Calculated properties

Compound, Case, Functional, Remark, "Core-level Zr 3d5/2 binding energy (from the vacuum level of the adsorbate-free surface, calibrated to one measured line) [eV]"
clean monoclinic ZrO2(-111) surface, "surface Zr atom (bonded to 6 O, and to C of the adsorbate; 0.8 Å below the adsorbate-free surface's top heavy atom) beside intact adsorbed AlEt3, coverage 0.75 per nm²", PBEsol ΔSCF on r2SCAN+rVV10 geometries, "its lab check passed, but had no case like this; its calibration, in a metal, may not carry over; less sure for a transition metal in a compound", 186.39